Simulation summary

At the GW (G0W0 from PBE) level, Pb5SO8 (P2_1/c) (+2% biaxial strain parallel to (001)) shows a computed bandgap of 3.17 eV. Experimentally, unstrained Co2B (I4/mcm) has a band gap of 0 eV (a metal, no gap). According to HSE12s, Co2B (I4/mcm) (+0.5% [110] uniaxial strain) (remark: doubtful: the cell isn't fully relaxed) has a computed bandgap of 0.00 eV. According to GW (G0W0 from r2SCAN), BiLaPb2O6 (C2/m) (in the Ba2LaBiO6 lattice) has a computed bandgap of 2.60 eV. According to HLE17, Mg2K3F7 (I4/mmm) (-3% biaxial strain parallel to (001)) has a computed bandgap of 9.14 eV.